Calculated properties

Calculations on IrAl2BiO8 (Cmmm) with SevenNet-l3i5 (machine-learned potential) yield a mean atomic volume of 10.9 Å³/atom.

Calculations on MnFeGe2 (P4/mmm) with GGA-PBEsol yield a mean atomic volume of 11.8 Å³/atom.

With r²SCAN, we obtain for monoclinic Li2CuSbS4 (Pc) (-2% biaxial strain in the (001) plane) a mean atomic volume of 20.6 Å³/atom.

With r²SCAN, we obtain for Mo3Rh2Cu3 (R32) a mean atomic volume of 13.9 Å³/atom.

Calculations on TaNbN2 (Pc) with r²SCAN yield a mean atomic volume of 10.8 Å³/atom.

Calculations on MgMn2GeO6 (R3) with r²SCAN (remark: not the ground state) yield a mean atomic volume of 10.0 Å³/atom.

Calculations on hexagonal TaAl2 (P6_422) with HSE yield a mean atomic volume of 16.7 Å³/atom.

With SevenNet-l3i5 (machine-learned potential), we obtain for rhombohedral NiGeO3 (R32) a mean atomic volume of 9.9 Å³/atom.